Computed values

The reaction Se-Se + CH3OH → Se-OCH3 + H-Se of one molecule with one Se-Se bond in amorphous GeSe2 (at one 2.35 Å bond picked as typical, with the attacked Se bonded to 1 Se and 1 Ge, and the leaving Se to 1 Se and 1 Ge at an angle of 97° to the bond, with the molecule beside it, before it reacts) was studied in r2SCAN+rVV10 (remark: a learned potential made the glass), where its Se(attacked)–Se(leaving) distance equals 2.34 angstrom, its distance between the attacked Se and the O of the molecule equals 3.20 angstrom, its d(O_molecule–H_transferred) equals 0.97 angstrom and its distance between the leaving-group selenium and the transferring hydrogen equals 3.69 angstrom.